When Al1 N1 V2 (P6<sub>3</sub>/mmc) is calculated with r2SCAN meta-GGA, the unit-cell edge length a is 2.845 Å and the unit-cell parameter c is 13.13 Å. When Nb1 S4 W1 (R3m) is calculated with r2SCAN+D3(BJ), the unit-cell edge length a is 3.247 Å and the unit-cell parameter c is 72.98 Å.